Relaxed structures from a DFT study of a Si vacancy near the interface of nitrided SiO2 on Si(110)

They can include metastable forms and reference structures, such as a clean host or a free molecule. Learned potentials proposed many of the starting structures, and made any amorphous part.

A periodic cell (H4N8O68Si154, charge +2), relaxed in r2SCAN:
234
Lattice="10.8886 0 0 0 11.5491 0 -0.726 -0.4287 31.4864" pbc="T T T"
Si 1.338 7.774 0.549
Si 2.554 5.65 0.688
Si 7.757 1.774 0.871
Si 7.98 5.516 0.945
Si 6.689 7.493 0.929
Si 2.823 9.532 0.894
Si 6.55 11.339 0.929
Si 7.971 9.454 1.037
Si 1.268 11.353 0.981
Si 2.377 1.891 1.066
Si 1.103 3.862 1.083
Si 6.519 3.705 1.165
Si 10.8 7.615 2.614
Si 9.339 1.78 2.699
Si 3.848 5.714 2.746
Si 9.374 5.715 2.822
Si 3.813 1.775 2.946
Si 10.628 3.75 2.929
Si 5.322 7.538 2.854
Si 3.982 9.476 2.905
Si 9.378 9.497 2.905
Si 5.239 11.428 2.881
Si 10.75 11.417 2.879
Si 5.123 3.739 2.987
Si 8.002 1.807 4.68
Si 2.512 5.671 4.703
Si 1.161 7.59 4.661
Si 1.172 3.728 4.79
Si 6.637 3.747 4.781
Si 8.004 5.681 4.755
Si 6.638 7.577 4.79
Si 2.536 9.49 4.761
Si 8 9.496 4.808
Si 1.175 11.422 4.821
Si 6.651 11.437 4.763
Si 2.514 1.793 4.869
Si 9.347 1.813 6.642
Si 3.896 5.658 6.65
Si 10.712 7.584 6.637
Si 3.928 1.809 6.738
Si 5.282 3.742 6.702
Si 10.711 3.734 6.702
Si 9.357 5.66 6.686
Si 5.258 7.579 6.687
Si 3.906 9.507 6.685
Si 9.345 9.499 6.731
Si 5.281 11.426 6.695
Si 10.695 11.424 6.72
Si 1.194 -0.114 8.622
Si 7.99 1.808 8.586
Si 1.202 3.729 8.606
Si 6.634 3.74 8.618
Si 2.554 5.658 8.606
Si 7.995 5.663 8.614
Si 1.193 7.58 8.58
Si 6.62 7.576 8.609
Si 2.548 9.51 8.608
Si 7.987 9.495 8.649
Si 6.636 11.425 8.633
Si 2.563 1.803 8.652
Si -0.165 -0.117 10.535
Si 9.37 1.807 10.508
Si -0.161 3.737 10.51
Si 5.265 3.739 10.529
Si 9.368 5.664 10.535
Si -0.152 7.581 10.533
Si 5.256 7.583 10.523
Si 3.9 9.508 10.545
Si 5.283 -0.132 10.575
Si 3.927 1.799 10.577
Si 3.899 5.656 10.566
Si 9.376 9.503 10.555
Si 7.974 1.801 12.409
Si 1.209 3.727 12.42
Si 6.644 3.735 12.421
Si 6.655 7.61 12.405
Si 1.182 -0.118 12.465
Si 6.662 -0.144 12.514
Si 2.555 1.788 12.493
Si 2.559 5.668 12.537
Si 7.994 5.676 12.454
Si 1.194 7.578 12.484
Si 2.549 9.512 12.48
Si 8.052 9.486 12.499
Si -0.289 3.724 14.216
Si 5.28 3.721 14.322
Si 5.333 7.64 14.331
Si -0.219 -0.126 14.355
Si 3.937 1.782 14.411
Si 9.257 1.756 14.381
Si 4.009 5.683 14.435
Si 9.317 5.68 14.414
Si 3.931 9.544 14.393
Si 9.416 9.451 14.446
Si 5.325 -0.128 14.477
Si -0.068 7.514 14.481
Si 0.914 3.377 16.107
Si 6.702 7.669 16.25
Si 1.033 -0.144 16.316
Si 2.487 1.731 16.285
Si 7.902 1.82 16.329
Si 6.522 3.722 16.276
Si 7.885 5.651 16.311
Si 2.544 9.588 16.299
Si 1.481 7.475 16.352
Si 8.115 9.525 16.411
Si 6.629 -0.17 16.491
Si 3.474 6.116 16.709
O 3.689 4.809 17.745
Si 5.002 7.606 17.814
Si 4.934 3.737 18.024
Si -0.223 3.765 18.043
Si 9.444 5.742 18.028
Si 9.258 1.864 18.224
Si 0.072 7.504 18.163
Si -0.277 -0.05 18.31
Si 3.684 1.721 18.27
Si 9.518 9.392 18.333
Si 3.766 9.482 18.297
Si 5.12 -0.073 18.379
O 0.901 4 19.239
O 5.924 4.166 19.289
O 5.377 7.067 19.336
H 8.415 1.962 19.452
O 2.794 8.876 19.529
O 0.669 0.221 19.627
O 9.079 5.915 19.648
O 8.607 9.083 19.675
N 0.687 7.064 19.806
O 5.636 0.458 19.908
N 3.111 1.339 19.927
Si 1.822 8.095 20.579
Si 1.597 1.039 20.652
Si 10.241 6.348 20.724
Si 0.946 3.925 20.849
Si 4.56 1.25 20.88
Si 5.856 3.989 20.9
Si 5.754 7.106 20.896
O 7.303 7.304 21.137
O 0.851 2.373 21.242
O 4.818 2.821 21.209
O 2.472 4.461 21.242
Si 8.434 8.466 21.165
O 1.082 9.242 21.442
N 5.101 5.52 21.455
Si 3.429 5.667 21.516
O 7.255 3.498 21.56
N -0.256 4.9 21.58
O 9.707 7.576 21.644
O 5.11 8.329 21.75
N 2.799 7.186 21.787
O 1.871 0.159 21.961
O 8.099 9.707 22.113
O 4.615 0.584 22.335
O 8.185 0.868 22.264
Si 1.688 10.244 22.565
Si 7.75 2.395 22.702
Si 3.87 8.241 22.784
O 3.135 9.641 22.984
Si 9.968 4.495 23.147
Si 7.993 10.99 23.084
O 9.116 3.097 23.251
O 8.947 5.653 23.616
Si 5.478 0.742 23.708
O 6.43 2.106 23.657
O 0.733 10.316 23.814
O 6.518 11.045 23.761
O 0.443 4.461 24.031
O 4.295 7.654 24.21
O 9.083 10.794 24.241
O 6.738 6.82 24.495
O 4.394 0.677 24.907
Si -0.371 10.572 24.941
Si 8.132 6.113 24.953
Si 5.338 6.994 25.29
Si 0.886 5.16 25.43
O 0.749 6.797 25.392
O 4.735 5.555 25.635
O 9.011 7.222 25.713
O -0.012 0.375 25.75
O 2.361 4.606 25.807
H 7.827 4.952 25.796
O -0.31 9.268 25.895
Si -0.409 7.677 26.187
Si 4.119 -0.071 26.329
O 4.952 10.113 26.311
O -0.282 4.717 26.454
Si 3.797 4.688 26.607
O 5.555 7.736 26.71
O 2.591 11.062 26.719
O 4.651 3.319 26.821
Si -0.463 0.785 27.255
O 8.936 0.15 27.396
Si 5.611 9.179 27.446
O 4.715 0.834 27.511
O -0.457 2.366 27.489
O 7.134 9.67 27.658
Si -0.208 3.916 27.848
O -0.276 7.402 27.77
Si 4.854 2.322 28.096
O 3.543 5.343 28.065
Si 1.877 10.723 28.157
O 0.592 0.133 28.3
O 1.464 9.179 28.392
Si 8.189 10.652 28.378
O 1.251 4.177 28.468
O 9.583 4.527 28.86
O 4.79 9.206 28.866
O 6.217 2.299 28.967
Si 0.689 7.867 28.982
O 9.339 9.723 29.026
O 3.647 2.735 29.069
Si 2.309 5.218 29.126
O 1.769 6.719 29.273
O 2.949 11.037 29.346
O 7.423 -0.015 29.492
O 8.616 2.369 29.805
Si 7.256 1.527 29.982
Si 3.988 9.993 30.058
Si 9.132 3.833 30.25
H 2.741 0.977 30.518
N -0.11 8.023 30.512
Si 3.449 3.112 30.631
Si 9.674 9.343 30.559
N 2.649 4.648 30.707
O 8.073 4.786 31.013
O 3.115 9.043 31.047
O 4.972 10.87 30.988
N 2.658 1.731 31.193
O -0.481 3.538 31.173
H 5.083 7.1 31.211
O 8.281 8.945 31.249
O -0.553 10.664 31.245
O 4.897 3.368 31.282

A periodic cell (H4N8O68Si154, charge +2), relaxed in r2SCAN:
234
Lattice="10.8886 0 0 0 11.5491 0 -0.726 -0.4287 31.4864" pbc="T T T"
Si 1.333 7.772 0.553
Si 2.55 5.649 0.69
Si 7.754 1.779 0.877
Si 7.968 5.523 0.941
Si 6.678 7.5 0.924
Si 2.814 9.535 0.895
Si 6.546 11.344 0.93
Si 7.964 9.458 1.033
Si 1.257 11.353 0.978
Si 2.361 1.893 1.069
Si 1.094 3.865 1.084
Si 6.513 3.709 1.163
Si 10.788 7.622 2.61
Si 9.333 1.787 2.701
Si 3.842 5.721 2.739
Si 9.361 5.722 2.818
Si 5.311 7.548 2.849
Si 3.801 1.783 2.946
Si 10.616 3.76 2.928
Si 3.973 9.485 2.904
Si 9.368 9.504 2.901
Si 5.228 11.438 2.877
Si 10.739 11.424 2.877
Si 5.112 3.747 2.982
Si 7.989 1.819 4.676
Si 2.498 5.684 4.686
Si 1.149 7.601 4.653
Si 1.159 3.74 4.788
Si 6.626 3.756 4.776
Si 7.989 5.693 4.75
Si 6.627 7.59 4.785
Si 2.523 9.502 4.757
Si 7.986 9.51 4.801
Si 1.165 11.432 4.818
Si 6.639 11.45 4.758
Si 2.499 1.806 4.868
Si 9.334 1.827 6.638
Si 3.884 5.672 6.622
Si 10.694 7.602 6.624
Si 3.913 1.824 6.736
Si 5.266 3.756 6.694
Si 10.695 3.75 6.701
Si 9.341 5.675 6.681
Si 5.245 7.596 6.679
Si 3.893 9.522 6.678
Si 9.331 9.518 6.723
Si 5.264 11.443 6.687
Si 10.682 11.441 6.716
Si 1.178 -0.096 8.62
Si 6.616 -0.103 8.624
Si 2.544 1.824 8.649
Si 7.972 1.825 8.576
Si 1.183 3.748 8.605
Si 6.618 3.755 8.611
Si 2.534 5.677 8.562
Si 7.978 5.681 8.607
Si 1.177 7.603 8.56
Si 6.608 7.598 8.601
Si 2.535 9.53 8.602
Si 7.969 9.52 8.637
Si -0.185 -0.096 10.534
Si 9.348 1.826 10.499
Si -0.182 3.749 10.513
Si 5.248 3.756 10.522
Si 3.889 5.683 10.496
Si 9.351 5.68 10.527
Si -0.179 7.607 10.505
Si 5.245 7.608 10.514
Si 3.891 9.536 10.536
Si 9.35 9.529 10.547
Si 5.266 -0.096 10.569
Si 3.899 1.821 10.576
Si 8.001 1.84 12.434
Si 1.178 3.745 12.43
Si 6.634 3.75 12.416
Si 2.52 5.682 12.416
Si 7.981 5.689 12.448
Si 1.169 7.611 12.446
Si 6.635 7.623 12.409
Si 1.151 -0.099 12.475
Si 6.646 -0.089 12.5
Si 2.532 1.809 12.502
Si 2.53 9.538 12.466
Si 8 9.53 12.479
Si 5.228 3.728 14.293
Si 3.953 5.698 14.283
Si 5.285 7.634 14.314
Si -0.241 -0.101 14.387
Si 3.909 1.784 14.437
Si 9.336 1.852 14.38
Si -0.161 3.791 14.352
Si 9.338 5.685 14.382
Si -0.18 7.603 14.391
Si 9.318 9.507 14.439
Si 3.917 9.558 14.378
Si 5.313 -0.113 14.463
Si 6.615 3.733 16.165
Si 1.306 3.879 16.201
Si 1.308 7.649 16.233
Si 1.055 -0.076 16.333
Si 2.427 1.845 16.288
Si 7.955 1.786 16.317
Si 7.934 5.672 16.296
Si 2.759 5.814 16.271
Si 6.593 7.577 16.265
Si 2.522 9.639 16.275
Si 8.028 9.461 16.438
Si 6.63 -0.178 16.469
O 3.88 6.084 17.532
Si 4.917 7.365 17.886
Si -0.121 3.8 17.999
Si 9.461 5.714 18.041
Si 5.347 3.413 18.067
Si 9.346 1.917 18.189
Si 0.031 7.514 18.156
Si -0.286 -0.057 18.304
Si 3.674 1.686 18.259
Si 3.742 9.353 18.258
Si 5.133 -0.16 18.353
Si 9.471 9.383 18.356
O 0.94 3.999 19.273
O 6.135 4.087 19.327
H 8.525 2.071 19.429
O 5.49 7.061 19.388
O 2.777 8.855 19.537
O 0.67 0.19 19.628
O 9.075 5.883 19.663
O 8.584 9.07 19.719
N 0.688 7.037 19.789
O 5.623 0.361 19.893
N 3.13 1.326 19.912
Si 1.61 1.006 20.64
Si 1.816 8.055 20.581
Si 10.253 6.311 20.722
Si 4.581 1.196 20.866
Si 0.961 3.892 20.876
Si 5.925 3.952 20.954
Si 5.799 7.079 20.959
O 4.878 2.773 21.143
O 7.338 7.272 21.243
Si 8.466 8.441 21.209
O 0.871 2.332 21.252
O 2.498 4.407 21.285
N 5.128 5.472 21.452
Si 3.449 5.624 21.53
O 1.087 9.194 21.462
N -0.244 4.868 21.596
O 7.297 3.479 21.653
O 9.747 7.546 21.651
N 2.814 7.144 21.784
O 5.118 8.294 21.787
O 1.937 0.107 21.921
O 8.155 9.678 22.172
O 4.644 0.574 22.336
O 8.219 0.839 22.324
Si 1.692 10.217 22.565
Si 7.792 2.36 22.779
Si 3.865 8.2 22.809
O 3.119 9.593 23.023
Si 8.01 10.958 23.137
Si 9.992 4.477 23.174
O 9.159 3.066 23.315
O 8.959 5.627 23.633
Si 5.488 0.713 23.726
O 6.451 2.071 23.704
O 0.703 10.369 23.778
O 6.516 11.007 23.773
O 0.477 4.461 24.04
O 4.295 7.604 24.228
O 9.067 10.773 24.324
O 6.756 6.814 24.509
O 4.387 0.652 24.907
Si 8.16 6.123 24.968
Si -0.353 10.581 24.961
Si 5.357 6.972 25.31
Si 0.913 5.157 25.443
O 0.787 6.793 25.398
O 4.774 5.527 25.661
O 9.049 7.255 25.682
O 0.005 0.385 25.764
O 2.386 4.599 25.817
H 7.867 4.985 25.846
O -0.234 9.27 25.897
Si -0.37 7.681 26.185
Si 4.112 -0.089 26.335
O 4.934 10.088 26.312
O -0.268 4.719 26.453
Si 3.817 4.671 26.625
O 5.571 7.725 26.724
O 2.582 11.059 26.724
O 4.658 3.295 26.831
Si -0.459 0.792 27.268
O 8.943 0.15 27.4
O 4.722 0.813 27.512
O -0.455 2.373 27.497
Si 5.61 9.174 27.454
O 7.128 9.683 27.654
O -0.263 7.396 27.767
Si -0.205 3.924 27.852
Si 4.853 2.299 28.108
O 3.559 5.331 28.079
Si 1.874 10.723 28.167
O 0.593 0.138 28.315
O 1.461 9.18 28.401
Si 8.192 10.652 28.381
O 1.256 4.184 28.467
O 9.583 4.536 28.859
O 4.792 9.2 28.873
O 6.214 2.28 28.977
Si 0.693 7.864 28.988
O 9.337 9.71 29.019
O 3.641 2.715 29.072
Si 2.316 5.218 29.133
O 1.782 6.722 29.271
O 2.953 11.037 29.346
O 7.438 -0.018 29.504
O 8.612 2.378 29.8
Si 7.262 1.523 29.994
Si 3.988 9.992 30.063
Si 9.126 3.842 30.249
H 2.739 0.969 30.529
N -0.114 8.015 30.511
Si 3.444 3.103 30.633
Si 9.669 9.336 30.556
N 2.646 4.642 30.71
O 8.063 4.794 31.008
O 4.973 10.874 30.985
O 3.11 9.047 31.051
N 2.65 1.727 31.2
O -0.488 3.548 31.172
H 5.073 7.108 31.206
O 8.274 8.942 31.243
O -0.56 10.659 31.238
O 4.894 3.362 31.276

A periodic cell (H4N8O68Si154, charge +1, net moment 1 μB), relaxed in r2SCAN:
234
Lattice="10.8886 0 0 0 11.5491 0 -0.726 -0.4287 31.4864" pbc="T T T"
Si 1.335 7.771 0.553
Si 2.553 5.647 0.691
Si 7.756 1.775 0.876
Si 7.975 5.519 0.941
Si 6.684 7.496 0.925
Si 2.818 9.532 0.894
Si 6.548 11.34 0.93
Si 7.969 9.456 1.033
Si 1.262 11.351 0.979
Si 2.368 1.891 1.069
Si 1.097 3.862 1.085
Si 6.516 3.706 1.163
Si 10.792 7.619 2.611
Si 9.336 1.784 2.701
Si 3.845 5.718 2.739
Si 9.364 5.719 2.819
Si 5.315 7.545 2.849
Si 3.805 1.78 2.946
Si 10.62 3.757 2.928
Si 3.975 9.481 2.904
Si 9.372 9.502 2.901
Si 5.231 11.434 2.877
Si 10.744 11.421 2.877
Si 5.117 3.744 2.982
Si 7.993 1.816 4.678
Si 2.502 5.68 4.689
Si 1.152 7.598 4.656
Si 1.162 3.736 4.79
Si 6.628 3.753 4.779
Si 7.993 5.69 4.753
Si 6.63 7.586 4.787
Si 2.527 9.499 4.758
Si 7.99 9.507 4.802
Si 1.168 11.429 4.819
Si 6.641 11.446 4.759
Si 2.504 1.803 4.869
Si 9.336 1.823 6.641
Si 3.887 5.668 6.626
Si 10.698 7.598 6.627
Si 3.915 1.821 6.739
Si 10.699 3.747 6.703
Si 5.27 3.753 6.699
Si 9.344 5.671 6.684
Si 5.248 7.592 6.683
Si 3.896 9.518 6.682
Si 9.333 9.515 6.725
Si 5.268 11.439 6.69
Si 10.686 11.438 6.718
Si 1.18 -0.099 8.623
Si 6.617 -0.106 8.629
Si 7.975 1.822 8.581
Si 1.185 3.745 8.609
Si 6.62 3.752 8.618
Si 2.538 5.673 8.567
Si 7.982 5.676 8.612
Si 1.179 7.599 8.564
Si 6.611 7.593 8.605
Si 2.538 9.527 8.607
Si 7.972 9.517 8.64
Si 2.547 1.821 8.652
Si -0.181 -0.098 10.538
Si 9.348 1.824 10.507
Si -0.18 3.747 10.519
Si 5.253 3.752 10.532
Si 3.892 5.678 10.501
Si 9.352 5.677 10.533
Si -0.178 7.604 10.508
Si 5.25 7.603 10.518
Si 3.896 9.53 10.54
Si 5.267 -0.097 10.574
Si 3.899 1.82 10.58
Si 9.351 9.527 10.551
Si 8.004 1.84 12.444
Si 1.18 3.743 12.436
Si 6.631 3.747 12.432
Si 2.524 5.68 12.422
Si 1.168 7.607 12.45
Si 6.636 7.621 12.416
Si 1.161 -0.105 12.472
Si 6.643 -0.086 12.506
Si 2.538 1.807 12.508
Si 7.981 5.683 12.456
Si 2.535 9.533 12.468
Si 7.995 9.533 12.478
Si 5.245 3.73 14.324
Si 3.957 5.693 14.289
Si 5.284 7.633 14.32
Si -0.231 -0.101 14.377
Si 3.909 1.793 14.441
Si 9.345 1.842 14.388
Si -0.159 3.788 14.358
Si 9.327 5.675 14.397
Si -0.203 7.605 14.382
Si 9.313 9.516 14.435
Si 3.921 9.561 14.382
Si 5.314 -0.107 14.472
Si 6.567 3.693 16.239
Si 1.32 3.883 16.199
Si 1.286 7.671 16.209
Si 1.07 -0.06 16.319
Si 7.953 1.802 16.302
Si 2.45 1.852 16.309
Si 7.897 5.637 16.294
Si 2.731 5.846 16.257
Si 6.595 7.573 16.27
Si 2.523 9.647 16.278
Si 8.021 9.468 16.431
Si 6.628 -0.168 16.48
O 3.788 6.227 17.518
Si 4.898 7.418 17.877
Si -0.123 3.8 17.984
Si 9.448 5.709 18.023
Si 5.18 3.616 18.1
Si 0.02 7.511 18.137
Si 9.348 1.913 18.173
Si -0.272 -0.05 18.288
Si 3.735 1.714 18.252
Si 3.752 9.389 18.263
Si 9.48 9.391 18.34
Si 5.111 -0.14 18.356
O 0.928 4.01 19.266
O 6.208 4.073 19.347
H 8.534 2.065 19.416
O 5.469 7.07 19.375
O 2.772 8.875 19.532
O 0.691 0.188 19.61
O 9.081 5.874 19.653
O 8.599 9.086 19.712
N 0.686 7.038 19.773
O 5.625 0.35 19.906
N 3.143 1.353 19.916
Si 1.629 1.011 20.621
Si 1.818 8.056 20.561
Si 10.257 6.307 20.707
Si 4.592 1.211 20.86
Si 0.966 3.887 20.863
Si 5.961 3.95 20.939
Si 5.799 7.075 20.938
O 0.87 2.328 21.24
O 4.913 2.775 21.174
O 7.34 7.277 21.214
Si 8.471 8.441 21.191
O 2.499 4.404 21.282
N 5.14 5.472 21.447
Si 3.463 5.618 21.492
O 1.082 9.182 21.461
N -0.238 4.867 21.592
O 9.746 7.538 21.641
O 7.32 3.499 21.693
N 2.822 7.138 21.76
O 5.132 8.289 21.787
O 1.931 0.105 21.911
O 8.161 9.671 22.168
O 4.644 0.581 22.338
O 8.228 0.84 22.329
Si 1.696 10.213 22.547
Si 7.805 2.362 22.79
Si 3.866 8.19 22.786
O 3.122 9.584 23.009
Si 8.013 10.953 23.127
Si 10 4.472 23.164
O 9.179 3.057 23.335
O 8.968 5.622 23.633
Si 5.495 0.713 23.716
O 6.469 2.062 23.723
O 0.717 10.36 23.776
O 6.521 11.001 23.768
O 0.484 4.463 24.039
O 4.291 7.602 24.218
O 9.07 10.764 24.319
O 6.759 6.814 24.504
O 4.398 0.653 24.907
Si -0.347 10.575 24.946
Si 8.163 6.12 24.959
Si 5.354 6.974 25.294
Si 0.916 5.157 25.438
O 0.791 6.794 25.404
O 4.777 5.53 25.661
O 9.05 7.252 25.68
O 0.007 0.38 25.757
O 2.388 4.599 25.822
H 7.865 4.987 25.842
O -0.232 9.27 25.897
Si -0.371 7.682 26.181
Si 4.119 -0.087 26.328
O 4.943 10.092 26.314
O -0.261 4.718 26.455
Si 3.821 4.673 26.622
O 5.57 7.725 26.714
O 2.589 11.055 26.721
O 4.662 3.298 26.832
Si -0.455 0.785 27.258
O 8.945 0.148 27.398
Si 5.614 9.168 27.449
O 4.719 0.813 27.514
O -0.451 2.367 27.493
O 7.132 9.674 27.658
Si -0.2 3.917 27.849
O -0.268 7.399 27.766
Si 4.856 2.299 28.105
O 3.562 5.329 28.079
Si 1.879 10.719 28.16
O 0.597 0.131 28.307
O 1.467 9.175 28.4
Si 8.195 10.649 28.378
O 1.258 4.174 28.471
O 9.587 4.528 28.857
O 4.794 9.194 28.869
O 6.217 2.278 28.975
Si 0.692 7.861 28.984
O 9.342 9.711 29.019
O 3.646 2.715 29.072
Si 2.317 5.213 29.131
O 1.778 6.715 29.266
O 2.955 11.032 29.344
O 7.44 -0.021 29.5
O 8.615 2.372 29.801
Si 7.263 1.519 29.993
Si 3.991 9.988 30.059
Si 9.131 3.836 30.248
H 2.742 0.969 30.526
N -0.111 8.014 30.51
Si 3.448 3.103 30.633
Si 9.674 9.336 30.555
N 2.65 4.641 30.71
O 8.07 4.789 31.007
O 3.113 9.042 31.048
O 4.976 10.869 30.982
N 2.654 1.726 31.198
O -0.482 3.542 31.169
H 5.083 7.105 31.203
O 8.277 8.942 31.24
O -0.555 10.658 31.237
O 4.899 3.362 31.275

A periodic cell (H4N8O68Si154, charge -1, net moment 1 μB), relaxed in r2SCAN:
234
Lattice="10.8886 0 0 0 11.5491 0 -0.726 -0.4287 31.4864" pbc="T T T"
Si 1.338 7.78 0.55
Si 2.555 5.654 0.693
Si 7.756 1.776 0.871
Si 6.699 7.497 0.938
Si 2.828 9.536 0.894
Si 6.546 11.34 0.931
Si 7.99 5.517 0.957
Si 7.978 9.462 1.046
Si 1.274 11.358 0.988
Si 2.387 1.896 1.082
Si 1.106 3.861 1.096
Si 6.521 3.71 1.172
Si 10.805 7.624 2.622
Si 9.341 1.786 2.705
Si 3.848 5.721 2.752
Si 9.378 5.721 2.834
Si 10.634 3.757 2.943
Si 5.326 7.545 2.86
Si 3.983 9.482 2.908
Si 9.381 9.506 2.914
Si 5.244 11.434 2.887
Si 10.756 11.426 2.887
Si 3.817 1.781 2.961
Si 5.128 3.748 2.993
Si 8.007 1.818 4.69
Si 2.516 5.682 4.714
Si 1.163 7.6 4.674
Si 1.174 3.736 4.809
Si 6.639 3.756 4.792
Si 8.009 5.692 4.769
Si 6.641 7.586 4.8
Si 2.542 9.501 4.77
Si 8.005 9.507 4.82
Si 1.179 11.431 4.833
Si 6.654 11.446 4.774
Si 2.52 1.804 4.886
Si 9.35 1.825 6.659
Si 10.718 3.747 6.728
Si 5.287 3.755 6.717
Si 3.899 5.67 6.661
Si 9.359 5.671 6.703
Si 5.265 7.592 6.7
Si 10.716 7.598 6.652
Si 3.91 9.519 6.697
Si 9.347 9.513 6.746
Si 5.287 11.439 6.71
Si 10.701 11.438 6.735
Si 3.931 1.821 6.759
Si 1.198 -0.098 8.64
Si 7.994 1.824 8.604
Si 1.204 3.744 8.639
Si 6.636 3.755 8.636
Si 2.561 5.673 8.62
Si 8.001 5.678 8.634
Si 1.197 7.596 8.596
Si 6.624 7.591 8.625
Si 2.556 9.526 8.625
Si 6.636 -0.107 8.653
Si 2.571 1.82 8.677
Si 7.991 9.513 8.667
Si 9.37 1.827 10.53
Si 5.266 7.599 10.54
Si -0.158 -0.095 10.556
Si 5.291 -0.106 10.602
Si 3.922 1.818 10.61
Si -0.152 3.75 10.553
Si 5.273 3.754 10.551
Si 3.903 5.673 10.578
Si 9.374 5.676 10.556
Si -0.148 7.599 10.551
Si 3.911 9.528 10.559
Si 9.38 9.525 10.575
Si 6.651 3.75 12.444
Si 6.665 7.623 12.424
Si 1.184 -0.099 12.49
Si 6.674 -0.1 12.535
Si 2.557 1.817 12.537
Si 8.015 1.836 12.461
Si 1.188 3.749 12.489
Si 2.56 5.672 12.54
Si 8.008 5.686 12.479
Si 1.199 7.594 12.501
Si 2.554 9.533 12.489
Si 8.043 9.516 12.512
Si 5.268 3.746 14.33
Si 5.32 7.643 14.322
Si -0.223 -0.108 14.381
Si 9.347 1.835 14.404
Si -0.153 3.769 14.416
Si 3.988 5.716 14.445
Si 9.353 5.674 14.423
Si 3.946 9.565 14.394
Si 5.327 -0.094 14.489
Si 3.921 1.808 14.475
Si -0.093 7.55 14.485
Si 9.392 9.473 14.46
Si 6.582 3.706 16.245
Si 1.39 3.971 16.184
Si 1.084 -0.075 16.307
Si 7.961 1.815 16.322
Si 2.399 1.866 16.305
Si 7.894 5.67 16.301
Si 1.49 7.537 16.303
Si 6.61 7.632 16.274
Si 2.532 9.633 16.273
Si 8.06 9.49 16.417
Si 6.648 -0.16 16.492
Si 3.173 5.826 16.655
O 3.815 4.705 17.761
Si 4.837 7.428 17.783
Si 5.042 3.645 18.018
Si -0.063 3.824 17.97
Si 9.475 5.719 18.003
Si 0.056 7.52 18.118
Si 3.708 1.668 18.223
Si 9.39 1.943 18.17
Si -0.264 -0.043 18.277
Si 3.759 9.405 18.252
Si 9.512 9.401 18.309
Si 5.105 -0.147 18.358
O 0.935 4.051 19.285
O 6.037 4.081 19.269
O 5.472 7.108 19.29
H 8.564 2.074 19.408
O 2.736 8.943 19.496
O 0.676 0.178 19.614
O 9.083 5.9 19.622
O 8.623 9.102 19.675
N 0.655 7.09 19.768
O 5.623 0.393 19.892
N 3.115 1.331 19.901
Si 1.6 1.025 20.622
Si 1.819 8.09 20.552
Si 10.245 6.337 20.692
Si 4.567 1.238 20.838
Si 0.985 3.916 20.89
Si 5.861 4.014 20.885
Si 5.763 7.056 20.87
Si 3.365 5.68 21.007
O 7.311 7.301 21.144
Si 8.44 8.451 21.145
O 0.817 2.339 21.208
O 4.868 2.791 21.169
O 2.441 4.408 21.442
N 5.103 5.507 21.395
O 1.053 9.24 21.422
O 7.259 3.522 21.588
N -0.275 4.89 21.578
O 9.708 7.556 21.635
N 2.764 7.17 21.72
O 5.114 8.271 21.751
O 1.885 0.149 21.943
O 8.123 9.696 22.116
O 4.621 0.581 22.313
O 8.179 0.874 22.255
Si 1.706 10.222 22.522
Si 7.744 2.407 22.692
Si 3.818 8.15 22.713
O 3.135 9.593 22.954
Si 9.953 4.495 23.121
Si 7.996 10.99 23.056
O 9.106 3.094 23.277
O 8.94 5.652 23.628
Si 5.483 0.74 23.672
O 6.436 2.098 23.667
O 0.767 10.321 23.804
O 6.527 11.044 23.757
O 0.405 4.443 24.053
O 4.251 7.638 24.197
O 9.091 10.812 24.226
O 6.726 6.837 24.495
O 4.402 0.68 24.892
Si 8.114 6.121 24.94
Si -0.356 10.574 24.896
Si 5.304 7 25.246
Si 0.872 5.163 25.414
O 0.736 6.801 25.395
O -0.006 0.369 25.74
O 4.746 5.555 25.657
O 8.993 7.229 25.718
O 2.344 4.615 25.827
H 7.808 4.975 25.805
O -0.315 9.278 25.879
Si -0.424 7.688 26.167
Si 4.126 -0.064 26.302
O 4.97 10.13 26.31
O -0.272 4.735 26.481
Si 3.788 4.696 26.597
O 5.529 7.739 26.689
O 2.602 11.056 26.713
O 4.633 3.32 26.825
Si -0.462 0.776 27.234
O 8.935 0.148 27.395
Si 5.607 9.17 27.428
O 4.701 0.836 27.506
O -0.461 2.357 27.489
O 7.133 9.651 27.669
Si -0.204 3.907 27.848
O -0.294 7.43 27.762
Si 4.844 2.321 28.089
O 3.537 5.333 28.072
Si 1.883 10.721 28.144
O 0.594 0.124 28.287
O 1.477 9.175 28.394
Si 8.185 10.649 28.37
O 1.25 4.142 28.494
O 9.591 4.516 28.872
O 4.788 9.205 28.857
O 6.211 2.296 28.961
Si 0.68 7.868 28.97
O 9.34 9.733 29.031
O 3.65 2.729 29.081
Si 2.301 5.205 29.124
O 1.741 6.701 29.261
O 2.946 11.038 29.344
O 7.416 -0.016 29.484
O 8.608 2.366 29.808
Si 7.246 1.523 29.979
Si 3.989 9.993 30.049
Si 9.136 3.823 30.259
H 2.748 0.984 30.529
N -0.108 8.03 30.509
Si 3.456 3.118 30.638
Si 9.68 9.352 30.561
N 2.65 4.652 30.712
O 8.082 4.783 31.021
O 3.117 9.043 31.042
O 4.973 10.866 30.984
N 2.672 1.735 31.209
O -0.483 3.516 31.184
H 5.103 7.105 31.212
O -0.545 10.672 31.246
O 4.905 3.384 31.283
O 8.287 8.956 31.253
